First-principles data

## tetragonal intermetallic Ni2CuAl (space group #123)
HSE06 results
average volume per atom: 11.3 Å³/atom

## C54 TiGe2 (space group Fddd)
HSE06 results
E_form: -0.44 eV/atom